Task: estimate the r2SCAN meta-GGA result for ScPtIn [P-62m].
Answer: shear modulus 41 GPa and Young's modulus 110 GPa

Q: What does PBEsol, with the gap widened to HSE06's give for CdZnTe2 [I-42d] (carriers: holes)?
A: The electronic permittivity with the gap widened to HSE06's is 7.4 and the static permittivity with the gap widened to HSE06's is 10.2.

Task: estimate the r2SCAN meta-GGA result for CuNSc$_3$ [Imma].
Answer: bulk modulus 117 GPa

Q: What does r2SCAN meta-GGA give for ordered Ta$_{0.75}$Nb$_{0.25}$C [P$\bar{6}$m2]?
A: The bulk modulus is 332 GPa.

Task: estimate the r2SCAN meta-GGA result for antiperovskite Fe$_3$NRh [Pm$\bar{3}$m].
Answer: formation energy -0.1 eV per atom

Task: estimate the r2SCAN meta-GGA result for As$_{48}$BHf$_{24}$ [Pm] (non-spin-polarized).
Answer: volume 19 Å³ per atom

Task: estimate the r2SCAN meta-GGA result for Ge$_2$LaNi$_3$ [P6$_3$/mmc].
Answer: bulk modulus 126 GPa

Task: estimate the r2SCAN meta-GGA result for Al$_3$ClHf$_{16}$N$_{12}$ [P6$_3$/mmc] (non-spin-polarized).
Answer: density 12.01 g/cm³, cohesive energy 6.84 eV/atom and states at Fermi level 0.196 per eV per atom

Q: What does r2SCAN meta-GGA give for C$_2$PtRb$_2$ [P$\bar{3}$m1]?
A: The calculated least direct gap is 1.24 eV.

Task: estimate the r2SCAN meta-GGA result for LaPt$_2$Zn$_9$ [I4$_1$/amd].
Answer: volume 16 Å³ per atom

Task: estimate the the RPA on formation and cohesion (on r2SCAN's orbitals) result for NaLi2In6 [Immm].
Answer: cohesive energy by the RPA 2.25 eV per atom

In the lab, O6Ti2Zr (srilankite, Pbcn) shows a density of 4.77 g/cm³.
Q: What does r2SCAN meta-GGA give for O$_6$Ti$_2$Zr [P$\bar{3}$1m]?
A: The density is 4.72 g/cm³, the energy above competing phases is 40 meV/atom and the cohesive energy is 6.99 eV/atom.

Q: What does r2SCAN meta-GGA give for CuO$_4$Ru [Cmmm]?
A: The density is 6.29 g/cm³, the energy above competing phases is 24 meV/atom, the cohesive energy is 4.45 eV/atom and the states at Fermi level is 0.12 per eV per atom.

Task: estimate the r2SCAN meta-GGA result for Fe$_{15}$Ti$_{16}$Zr [Fm$\bar{3}$m].
Answer: density 6.31 g/cm³, energy above competing phases 68 meV/atom, cohesive energy 4.85 eV/atom and states at Fermi level 0.56 per eV per atom

Q: What does r2SCAN meta-GGA give for HfTi2O6 [C2/m]?
A: The formation energy is -3.4 eV per atom.

Q: What does r2SCAN meta-GGA give for Bi$_8$Ni$_7$VY$_8$ [F$\bar{4}$3m]?
A: The net magnetic moment is 0.0 μB per atom.